wurtzite ZnO, vacancy–Ag defect pair (VZn–AgZn), charge 0, spin 1/2, about Cs symmetry, nucleus: Zn with 4 O at 1.96 to 1.98 Å, 4.39 Å from the atom with the most spin, mean of 2 alike; HSE06 (remark: the isotropic part lacks core polarization); ⁶⁷Zn Fermi contact parameter a -1.45 MHz; Zn-67 anisotropic HFCC A_dip (A∥ = A_iso + 2A_dip) 0.18 MHz
beta-Ga2O3 [C2/m], Zn–Si defect pair (ZnGa–SiGa), charge +1, spin 1/2, on the Ga site with 4 O at a mean 1.84 Å and the Ga site with 4 O at a mean 1.84 Å, about C1 symmetry, nucleus: Zn with 4 O at 1.88 to 2.02 Å, part of the defect, 2.02 Å from the atom with the most spin; PBEsol on HSE06 geometries (remark: the isotropic part lacks core polarization); ⁶⁷Zn Fermi contact parameter a -11.1 MHz; Zn-67 anisotropic HFCC A_dip (A∥ = A_iso + 2A_dip) -2.09 MHz
Ga1 In1 O4 Zn1 [P2/m], In-site W (WIn), Ga and Zn ordered in rows, charge +2, spin 1/2, on the In site with 6 O at a mean 2.19 Å, about Ci symmetry, nucleus: Zn with 4 O at 1.96 to 2.06 Å, 3.58 Å from the atom with the most spin, mean of 2 alike; HSE06 (remark: sensitive to the k-mesh; the isotropic part lacks core polarization); ⁶⁷Zn Fermi contact parameter a 4.33 MHz; Zn-67 anisotropic HFCC A_dip (A∥ = A_iso + 2A_dip) 0.28 MHz
bixbyite In2O3, Zn–Si defect pair (ZnIn–SiIn), charge +1, spin 1/2, on the In site with 6 O at a mean 2.19 Å and the In site with 6 O at a mean 2.19 Å, about C1 symmetry, nucleus: Zn with 5 O at 2.03 to 2.21 Å, part of the defect, 4.54 Å from the atom with the most spin; PBEsol on HSE06 geometries (remark: a lower, rearranged state exists; the isotropic part lacks core polarization); ⁶⁷Zn Fermi contact parameter a -0.70 MHz; Zn-67 anisotropic HFCC A_dip (A∥ = A_iso + 2A_dip) 0.14 MHz